First-principles data

Crystal, Symmetry, Method, Result, measured
Cs2CuAuBr6, "I4/mmm, no. 139", r2SCAN+rVV10, density ρ 5.32 g/cm³; formation energy ΔEcp relative to the most competing phases -10 meV/atom; energy of cohesion 2.92 eV atom⁻¹, -
Ti47AuIn16, "Cm, no. 8", r2SCAN meta-GGA, density ρ 6.08 g/cm³; energy of cohesion 4.29 eV atom⁻¹; electronic density of states at the Fermi level N(EF) 0.595 per eV per atom, -
CrSb2, "Pnnm, no. 58", r2SCAN meta-GGA, density ρ 6.98 g/cm³; formation energy ΔEcp relative to the most competing phases 16 meV/atom; energy of cohesion 2.94 eV atom⁻¹; electronic density of states at the Fermi level N(EF) 0.24 per eV per atom, density 7.24 g/cm³ (loellingite)
ScWOs, Imma, r2SCAN+rVV10, density ρ 13.43 g/cm³; formation energy ΔEcp relative to the most competing phases 51 meV/atom; energy of cohesion 7.31 eV atom⁻¹; electronic density of states at the Fermi level N(EF) 0.74 per eV per atom, -